Simulation summary

At the DD-r2SCAN level, a vanadium-on-silicon substitution next to a carbon vacancy defect in 4H-silicon carbide (hh configuration (C at an h site, Si at an h site), magnetic moment 1 μB in charge state 0 and 0 μB in charge state -1) (remark: the spin is unsure) shows a transition level above valence band (0/-1) of 1.89 eV and a transition level below conduction band (0/-1) of 1.61 eV.
According to HSE06, Sc on Hf's site next to a vacancy of O in HfZrO4 (Pc) (an ordered alloy, in its lowest form at each charge) (remark: not checked against measurements) has a transition level above valence band (+1/0) of 4.08 eV, a pressure coefficient of the transition level's height above the valence band (+1/0) of -6 meV/GPa and a pressure coefficient of the transition level's depth below the conduction band (+1/0) of 17 meV/GPa.
At the r²SCAN level, a niobium-on-magnesium substitution in magnesia (MgO) (Fm-3m) (overall spin moment 1 μB when the defect charge is +2, 2 μB when it is +1) (remark: this method missed its lab check) shows a transition level above valence band (+2/+1) of 2.88 eV and a transition level below conduction band (+2/+1) of 2.81 eV.
According to HISS, a manganese-on-gallium substitution next to a sulfur-on-nitrogen substitution in wurtzite gallium(III) nitride (P6₃mc) (M_tot = 4 μ_B at q = +1, M_tot = 5 μ_B at q = 0, metastable state at q = +1) (remark: this method missed its lab check) has a transition level above valence band (+1/0) of 1.23 eV and a transition level below conduction band (+1/0) of 2.82 eV.